Calculated properties

Within PBEsol, the (11-20) surface of Fe2CoNi (space group R3m) (4.9 Å film) is found to have a net spin moment of 1.98 μB per atom.
Within LDA, AlGa3P3As (space group Pmm2, #25) (remark: doubtful: it includes the strain energy of another functional's geometry) is found to have a heat of formation of -0.40 eV per atom.
The (11-20) surface plane of Ru-Co-Ni compound Ru3Co2Ni (space group P3m1, #156) (6.6 Å film) was studied in LDA, where its vacuum work function equals 4.45 eV.
Within PBEsol, Li substituting for Au in SrMgAu2Ge2 (space group C2/m) (1 in 8) (remark: doubtful) is found to have a density of states within about 0.4 eV of the Fermi energy of 0.392 states/eV per atom.
Within mBEEF, copper gallium telluride (CuGa2Te4) (space group P-42m, #111) is found to have a density of states within about 0.4 eV of the Fermi energy of 0.460 states/eV per atom.
Neutral V(Rh) (4-fold site) in calcium rhodium germanide (CaRh2Ge2) (space group P4/nmm, #129) (30-atom cell, from the pure elements) was studied in r2SCAN, where its ΔE_f equals 1.85 eV.
Ba5Co5O14 (space group P-3m1) was studied in PBEsol, where its maximum local spin moment equals 2.578 μB.
The (10-10) surface plane of lanthanum chromium aluminum germanide (La3CrAl3Ge2) (space group P-62m, #189) (18.6 Å film) was studied in SevenNet-l3i5 (machine-learned potential), where its γ_surf equals 0.76 J m-2.
Neutral V(Ru) in molybdenum ruthenium iridium oxide (MoRuIrO6) (space group P3m1, #156) (36-atom cell, from the pure elements) was studied in r2SCAN, where its ΔE_f equals 2.15 eV.
A neutral In vacancy (site 2 of 2) in ScInAlN3 (space group P2/m) (48-atom cell, from the pure elements) was studied in vdW-DF-cx (remark: doubtful: it includes the strain energy of another functional's geometry), where its ΔE_f equals 4.29 eV.
AlNb4C2As (space group P-6m2, #187) was studied in PBEsol, where its lowest optical phonon frequency at Γ (imaginary shown as negative) equals 100.3 cm-1.
Within PBEsol, neutral Hg(Te) in Hg2Cd2S3Te (space group Pm, #6) (32-atom cell, from the pure elements) is found to have a ΔE_f of 1.07 eV.
Within r²SCAN+rVV10, SrMnGa2Ge (space group P2/m) is found to have a density of states within about 0.4 eV of the Fermi energy of 0.405 states/eV per atom, a spin polarization P close to the Fermi level of 16.16 % and a maximum local spin moment of 2.201 μB.
The (11-20) surface plane of lanthanum gallium aluminum germanide (La2GaAl2Ge) (space group P-6m2, #187) (4.3 Å film) was studied in r²SCAN+SOC, where its density of states within about 0.2 eV of the Fermi energy equals 0.829 states/eV per atom.
Within HSE06, neutral V(Se) (site 2 of 2) in Cd4Se3Te (space group Amm2, #38) (32-atom cell) is found to have a computed maximum gap around the Fermi energy of 1.671 eV and a computed energy gap between occupied and unoccupied states of 1.671 eV.
A thin film exposing the (110) face of Ti-Mn-Ir-Zn compound TiMnIrZn (about 8 Å thick, with Ta for the outermost Ti) was studied in r2SCAN, where its density of states within about 0.2 eV of the Fermi energy equals 0.640 states/eV per atom, its spin polarization P close to the Fermi level equals -7.90 % and its maximum local spin moment equals 3.759 μB.
Pd(Rh) (site 2 of 2) in La-Rh-Ag compound La8Rh5Ag (space group I-4, #82) (1 in 10) was studied in rev-vdW-DF2 (remark: doubtful: it includes the strain energy of another functional's geometry), where its substitution energy equals -0.10 eV.
Within r2SCAN, YScRuAg (space group P4mm) is found to have a density of states within about 0.4 eV of the Fermi energy of 0.520 states/eV per atom.
Within PBEsol, strontium calcium magnesium chloride (Sr2CaMgCl8) (space group Immm, #71) is found to have a volume of 28.5 A^3/atom.
Within r2SCAN, Al(Ga) in Ba-Pd-Ga compound BaPd3Ga4 (space group P4/mmm, #123) (1 in 16) is found to have a substitution energy of -0.19 eV.
Within PBEsol, the (100) surface of Fe2Pd8Sb (space group C2/m) (13.3 Å film) is found to have a γ_surf of 2.07 J m-2.
A freestanding sheet of BiSeI (space group P21/m, #11) (1 layer) was studied in TASK, where its ionization energy equals 6.41 eV. As measured, BiSeI (Pnma) has an ionisation energy of 6.3 eV (approximate, BiOI contamination on sample surface).
BaIrAl4 (space group Pmma) was studied in r2SCAN, where its crystallographic density D_x equals 5.594 g cm⁻³, its mean nearest-neighbour (NN) spacing equals 2.672 Å, its lattice parameter a equals 7.977 Å, its b-axis length equals 4.164 Å, its c equals 7.819 Å and its Al–neighbour distance averaged over the 2 closest atoms equals 2.567 Å.
Within MACE-MPA-0 (machine-learned potential), the Mg-Ag-Sn compound Mg8Ag6Sn (space group R-3, #148) is found to have an elastic modulus C44 of 20.99 GPa, a VRH Poisson's ratio of 0.307, a speed of sound (longitudinal, polycrystalline) of 3.931 km s⁻¹, a shear sound speed (polycrystalline) of 2.076 km s⁻¹ and a Debye temperature derived from elastic moduli of 247.9 K.
Within HSE06, the (100) surface plane of Zn3Hg2S4Se (space group I-4m2, #119) (5.9 Å film) is found to have a computed minimum direct band gap of 2.264 eV.
Neutral V(Se) (site 3 of 4) in titanium molybdenum selenide (TiMo3Se8) (space group Pmm2, #25) (48-atom cell, from the pure elements) was studied in LDA (remark: doubtful: it includes the strain energy of another functional's geometry), where its ΔE_f equals 3.39 eV.
A neutral Cu vacancy in Ti2Rh9Cu (space group P4/mmm) (48-atom cell, from the pure elements) was studied in PBEsol, where its ΔE_f equals 1.75 eV.
Within PET-OMat-S (machine-learned potential), the Sc-Hf-Co compound Sc2Hf2Co3 (space group R-3m, #166) (remark: without LO-TO splitting) is found to have a highest-frequency Γ mode without LO–TO splitting of 252 cm-1.
Within r2SCAN, neutral F(i) in Pb2SeTe (space group Pmmn, #59) (32-atom cell) is found to have a largest atomic shift in the host crystal of 0.389 Å.
Neutral Pd(Ga) in Pd-Cu-Ga compound Pd4Cu3Ga (space group I4/mmm, #139) (32-atom cell, from the pure elements) was studied in r2SCAN, where its ΔE_f equals 1.98 eV.
francium copper arsenide (FrCuAs) (space group C2/m, #12) was studied in PBEsol, where its bulk elastic modulus equals 23 GPa.
Within HSE06, Co(Ag) (site 2 of 2) in Ag3PS4 (space group Pmn21, #31) (1 in 12) is found to have a substitution energy of -0.34 eV.